Calculated properties

Within MACE-MPA-0 (machine-learned potential), IrIn6 (P4/mmm, #123) (at 3 GPa) is found to have a lowest optical phonon at the zone centre (negative if imaginary) of 40.76 cm⁻¹.

Within SOGGA, SnAgGe (F-43m, #216) is found to have a density of states within about 0.2 eV of the Fermi level of 0.550 states/eV per atom.

Within GGA-PBEsol, NiP (Cmcm, #63) is found to have a mean Fermi velocity of 6.520 10⁵ m/s.

Within AM05, Ir5Ni (P4/mmm, #123) is found to have a volume of 13.4 Å³/atom.

Within HISS, In5Sb3Te3 (Pmm2, #25) is found to have a volume of 35.9 Å³/atom.

Sr4SbAs (Cmcm, #63) was studied in MACE-MPA-0 (machine-learned potential), where its volume equals 35.7 Å³/atom.

BeZn2SeTeS (Cm) was studied in GGA-PBEsol, where its volume equals 21.1 Å³/atom.

Ba3TiSn2O9 (P-3m1, #164) was studied in r2SCAN+D3(BJ)-ATM, where its static permittivity equals 27.5.

AgAl4 (R-3m) (-2% uniaxial strain along [11-20]) was studied in EAM (force field) (remark: without LO-TO splitting), where its top optical phonon equals 287 cm-1.

C4O6 (P21/c, #14) was studied in rVV10 (remark: without LO-TO splitting), where its top optical phonon equals 1841 cm-1.

Within r2SCAN meta-GGA, ScMoN3 (Cmcm, #63) is found to have a hole mass (harmonic mean over directions) of 0.598 m_e.

Within PET-OMat-S (machine-learned potential), MgYScPt2 (I-4m2, #119) ((001) biaxial strain, ε∥ = +1.5%, ε⊥ = 0) is found to have an energy relative to the unstrained cell of 5.407 meV/atom and a mean in-plane stress, positive in tension of 2.660 GPa.

Mg3ZnSn2O8 (R-3m, #166) was studied in rigid-ion Morse (force field), where its lowest optical phonon at the zone centre (negative if imaginary) equals 137.4 cm⁻¹.

Ca2In4S7O (R3m, #160) was studied in r2SCAN meta-GGA, where its computed band gap equals 1.69 eV.

Within SCAN0, In4Ga2P5As (P3m1, #156) is found to have a computed smallest direct gap of 1.739 eV.

Sr2ZnCdC4N8 (Amm2, #38) was studied in r2SCAN meta-GGA, where its density equals 3.493 g/cm³, its mean distance to the nearest neighbour equals 1.496 Å, its lattice constant a equals 6.566 Å, its lattice constant b equals 3.692 Å, its lattice constant c equals 20.13 Å and its mean distance from Zn to its 4 nearest neighbours equals 2.044 Å.

CaGeO3 perovskite (Pnma) (-2.25% biaxial strain in the (100) plane, other dimensions held) was studied in r2SCAN+D3(BJ), where its computed smallest direct gap equals 3.683 eV.

Within r2SCAN meta-GGA, MgHfCu2Ga2 (P-3m1, #164) is found to have a resistivity from phonons at 300 K (in the basal plane) of 13.19 μΩ cm, a resistivity from phonons at 300 K (along c) of 13.30 μΩ cm, an electron-phonon coupling constant λ of 0.312 and an electrons' mean free path at 300 K of 10.88 nm.

HgCd5S2Te4 (P3m1) was studied in GGA-PBEsol, where its lowest optical phonon at the zone centre (negative if imaginary) equals 16.25 cm⁻¹, its mean lattice thermal conductivity at 300 K equals 1.493 W/(m K), its lattice thermal conductivity across the c axis at 300 K equals 1.687 W/(m K) and its mean lattice thermal conductivity at 300 K with a single isotope of each element equals 1.503 W/(m K).

Ba2HFI2 (P-4m2, #115) was studied in r2SCAN+rVV10, where its mean electron mass equals 0.51 m_e.

CdHgZn2Te4 (Amm2) was studied in Stillinger-Weber (force field), where its bulk modulus equals 47 GPa.

Rb2Ca2SbBi (P4mm, #99) (ε_[100] = +3%, uniaxial) was studied in LDA (VWN), where its computed band gap equals 0.98 eV.

Within MACE-MPA-0 (machine-learned potential), AgNiSn (P4/nmm, #129) is found to have a lowest optical phonon at the zone centre (negative if imaginary) of 59.06 cm⁻¹.

FrK2F3 (P-3m1, #164) was studied in r2SCAN meta-GGA, where its mean electron mass equals 0.41 m_e.

Within r2SCAN meta-GGA, CsLaTe2 (P63/mmc, #194) is found to have a hole mass (harmonic mean over directions) of 0.695 m_e.

ZrTiCo2Si2 (Imma) was studied in HSE06 hybrid DFT, where its density of states within about 0.4 eV of the Fermi level equals 0.451 states/eV per atom, its shear modulus (Hill average) equals 103.7 GPa, its Young's modulus (Hill average) equals 261.6 GPa, its highest zone-centre vibration of the computed cell equals 441.4 cm⁻¹, its energy of mixing from ZrCoSi and TiCoSi in the P4/nmm structure equals 24.90 meV/atom and its Poisson's ratio (Hill average) equals 0.261.

Within r2SCAN+rVV10, ZrGeS2Se2 (P-3m1, #164) is found to have a shear modulus (Hill average) of 23.26 GPa, a Young's modulus (Hill average) of 57.69 GPa and a Poisson's ratio (Hill average) of 0.240.

Within PBEsol+D3(BJ), CuO (P3221, #154) is found to have a density of states within about 0.4 eV of the Fermi level of 0.671 states/eV per atom.

Within rSCAN, ZrHf3CN3 (Amm2, #38) (remark: doubtful: it includes the strain energy of another functional's geometry) is found to have an energy of formation of -1.84 eV/atom.

Within PET-OMat-S (machine-learned potential), TiRhCuGa (F-43m) (-2.4% biaxial strain in the (111) plane) (remark: without LO-TO splitting) is found to have a top optical phonon of 243 cm-1.

Within v2-sregTM, Pd2LiSn (Fm-3m, #225) is found to have a computed band gap of 0.00 eV.

RbO (Immm, #71) was studied in vdW-DF2, where its volume equals 23.7 Å³/atom.